DFT results

Crystal  Symmetry  Case  Theory  Remark  Result
VMnFe2  F-43m  -  r2SCAN  -  net magnetic moment μ 1.34 Bohr magnetons per atom
RuPS  P21/c  -  r2SCAN+rVV10  -  net magnetic moment μ 0.00 Bohr magnetons per atom
BiCl3  R-3c  gap: G0W0, wavelength: 248, period: 100, width: 30, height: 150  Meep, on r2SCAN with the gap of G0W0@r2SCAN  -  wire grid polarizer contrast ratio at 248 nm 19.0 dB; wire-grid transmittance T at λ = 248 nm 52 %
(103)-oriented YB2C2 surface  I4/mcm  -  r2SCAN  -  surface formation energy 1.86 J/m^2
CdPt3O7  R-3  -  r2SCAN  -  volume 13.4 Å3/atom
Ba15SrBi8Al8O48  F-43m  wavelength: 580, thickness: 500, diameter: 5, bias: 0, gap: HSE06, bands: semilocal, electron mobility: 260  a photodiode's simulation (drift-diffusion from r2SCAN and HSE06, with an input set by hand)  with an input set by hand  photodiode 3 dB bandwidth 21.16 GHz; photodiode quantum efficiency (QE) at 580 nm 97 %; η × f_3dB 20.60 GHz; saturation current density J_sat 2482.4 A/cm²
Ca2TaNbO4F2  Pma2  -  r2SCAN  -  shear modulus 73 GPa; Young's modulus of elasticity 187 GPa
Pb3CrO6  P-1  -  HSE06  -  net magnetic moment μ 0.00 Bohr magnetons per atom
Zr2B3  Cmcm  spin-orbit: if heavy  r2SCAN  -  r2SCAN resistivity of a square wire of width 8 nm at 300 K, including any spin-orbit correction 22.3 micro-ohm cm
TaBS  P-3m1  -  r2SCAN  -  net magnetic moment μ 0.00 Bohr magnetons per atom
NbS  P-6m2  -  r2SCAN  -  bulk modulus B0 189 GPa
MgCd2ZnAs4  P21  temperature: 600, bands: hse06, carriers: electrons, doping: 19  AMSET without the carriers' screening of phonons (r2SCAN's bands fitted to HSE06's, with spin-orbit coupling)  -  S (AMSET, ne = 10¹⁹ cm⁻³, T = 600 K) -339 μV/K; AMSET power factor at 600 K and optimal electron doping 35.1 μW/(cm K²); (S²σ)_max along the best-performing axis (n-type, T = 600 K, AMSET) 41.4 μW/(cm K²); AMSET n-type PF_best/PF_worst at 600 K and the optimal doping for the best axis 1.5; peak dimensionless figure of merit for electron carriers at 600 K with an assumed phonon thermal conductivity κph 1.09
(10-12)-oriented DyCuSi surface  P63/mmc  -  r2SCAN  -  surface formation energy 1.39 J/m^2
Han purple (BaCuSi2O6)  I4/mmm  -  r2SCAN+U  -  maximum local moment m_max 0.70 μ_B; μ0M 0.00 T; energy of the lowest non-ferromagnetic order relative to the ferromagnetic state -5 meV per magnetic atom
Ba3ScTe5  P63/mcm  -  r2SCAN  -  spectral width of the hyperbolic region 1.21 eV; chroma C* 5; L* value 59; a* -3; CIELAB b* -4; smallest principal plasma frequency ħω_p 0.18 eV
Na4WO5  P21/c  -  r2SCAN  -  net magnetic moment μ 0.00 Bohr magnetons per atom